Calculated properties

orthorhombic Mo2CuRuNi2Ga2 (C222); PBEsol; V/N 13.0 Å³ per atom